{"formula": "gas-phase dissociative ionization e⁻ + MeNHNH2 → CH3NHNH⁺ + H + 2 e⁻", "case": "parent molecule: methylhydrazine", "xc": "r2SCAN-D4//ωB97X-D3(BJ)", "thermochemical threshold energy at 0 K [eV]": 10.33}